- diamond(100)-(2×1), with one H on each dimer atom, after adsorbing 7.9 O per nm², simulation cell with a 1.01 nm² cross-section parallel to the surface: r²SCAN+rVV10 (remark: from a provisional projection) average O–C ICOHP of added O atoms bonded to 1 C and 1 H -12.20 eV, avg. O–C ICOBI, added O coordinated by 1 C and 1 H atoms 0.96, mean O-H ICOHP for added O bonded to 1 C and 1 H -9.11 eV, mean ICOBI(O–H) bond order, added O bonded to 1 C and 1 H 0.71